DFT results

Compound, Symmetry, Case, Method, Result
double perovskite TaGaCa₂O₆, -, n-type carriers, r²SCAN with spin–orbit coupling, thermopower S with 1e+18 carriers/cm³ at room temperature -615 uV/K; thermopower S with 1e+19 carriers/cm³ at room temperature -418 uV/K; thermopower S with 1e+20 carriers/cm³ at room temperature -233 uV/K; thermopower S with 1e+21 carriers/cm³ at room temperature -110 uV/K
triclinic SrGa₂P₄O₁₄, "P-1, No. 2", n-type carriers, HSE06 with spin–orbit coupling, thermopower S with 1e+18 carriers/cm³ at room temperature -404 uV/K; thermopower S with 1e+19 carriers/cm³ at room temperature -213 uV/K; thermopower S with 1e+20 carriers/cm³ at room temperature -69 uV/K